{"compound": "β-silicon nitride", "system": "silicon-site cadmium", "method": "DD-RSH-CAM", "remark": "further charges may be stable", "trap level Et − Ev (0/+1) [eV]": 0.44, "trap depth Ec − Et (0/+1) [eV]": 6.48, "trap level Et − Ev (−1/0) [eV]": 1.51, "trap depth Ec − Et (−1/0) [eV]": 5.41, "trap level Et − Ev (−2/−1) [eV]": 2.28, "trap depth Ec − Et (−2/−1) [eV]": 4.63}